First-principles data

[PET-MAD-S 1.6 (machine-learned potential)] tetragonal dinickel boride (Ni2B) (I4/mcm), biaxially strained by -1% in the (001) plane: lowest optical phonon at the zone centre (negative if imaginary) = 113.4 cm⁻¹
[DFT-HSE06] tetragonal cadmium thioaluminate (CdAl2S4) (I-4), in the CdAl2Se4 lattice: calculated smallest direct gap = 3.465 eV [observed: unstrained CdAl2S4 (tetragonal, I-4): band gap 4.2 eV (approximate)]
[TM] rhombohedral GeSbScTe4 (R3m) (remark: doubtful: it includes the strain energy of another functional's geometry): formation energy = -0.50 eV/atom
[DFT-HSE06] rhombohedral yttrium zinc titanium oxide (Y2ZnTiO6) (R-3) (remark: without LO-TO splitting): highest zone-center phonon = 737 cm-1
[DFT-HSE06] monoclinic zinc tin bismuth arsenide (Zn2Sn2Bi3As) (C2) (remark: doubtful: it includes the strain energy of another functional's geometry): formation energy = -0.03 eV/atom
[DFT-PBEsol] rhombohedral platinum nickel oxide (PtNi3O6) (R3), biaxially strained by +2% in the (0001) plane: volume = 9.7 Å³/atom
[PET-OMat-S (machine-learned potential)] orthorhombic intermetallic Y6Zn3AlGa2 (Immm), under uniaxial strain of +3.6% in the [001] direction, other dimensions fixed: energy relative to the unstrained cell = 10.59 meV/atom, uniaxial stress, positive in tension = 3.938 GPa
[DFT-r2SCAN] cubic intermetallic Pd2AgZn (Fm-3m), pressure: 12 GPa: lattice constant a = 6.082 Å, density = 11.40 g/cm³, mean distance to the nearest neighbour = 2.634 Å, shortest distance from Pd to its first shell of neighbours = 2.634 Å, longest distance from Pd to its first shell of neighbours = 2.634 Å, change in volume = -6.537 %